crystal	functional	remark	reaction energy (each species adsorbed separately) [eV]
the reaction C2H4* → CH2CH* + H* on Ir(211)	rev-vdW-DF2	not checked against measurements	-0.37